First-principles data

1. Cs4CuCdSnAs (space group Pmma): r2SCAN net magnetic moment μ 0.0 μB/atom
2. magnesium zinc antimonide (MgZnSb2) (space group P2_12_12_1): r2SCAN+rVV10 volume 26 Å³/atom